With ωB97X-D3(BJ), we obtain for gaseous BH2(vinyl)⁺ (doublet, cation of: vinylborane) a shortest B-H distance (center to ligand) of 1.188 Å, a longest B-H distance (center to ligand) of 1.201 Å, a B-C distance (center to ligand) of 1.538 Å, a smallest C-B-H angle of 114 degrees, a largest C-B-H angle of 123 degrees and a H-B-H angle of 123 degrees.

With PBE0-D3(BJ), we obtain for gaseous BH2OC(CH3)(CHC(CH3)(O)) a shortest B-H distance of 1.200 Å, a longest B-H distance of 1.21 Å, a B-O distance of 1.53 Å, a C-O distance of 1.27 Å, a shortest C-C distance of 1.390 Å and a longest C-C distance of 1.49 Å.